Simulation summary

| compound | case | theory | remark | Ta 4f7/2 chemical shift referenced to the substrate's own Ta 4f7/2 line [eV] |
|---|---|---|---|---|
| distorted cubic TaN(100) without adsorbates | surface Ta atom (bonded to 5 N, and to Cl of the adsorbate; 0.7 Å below the adsorbate-free surface's top heavy atom; one of 2 alike) beside intact adsorbed ZrCl4, adsorbed at an areal density of 0.65/nm² | RPBE ΔSCF on r2SCAN+rVV10 geometries | its lab check passed, but had no case like this; the thin slab distorts; the surface is metastable, as it has a lower form; the slab is probably too thin, so it may be 0.4 eV off | 0.02 |